DFT results

With r2SCAN+U, we obtain for CaNi2Cl6 in Fddd a net moment of 0.44 μB per atom.

With DFT (PBE), we obtain for Nd$_{2}$Zn$_{6}$Ge$_{3}$ in P-62m (remark: 4f moments left out) a net moment of 0.00 μB per atom.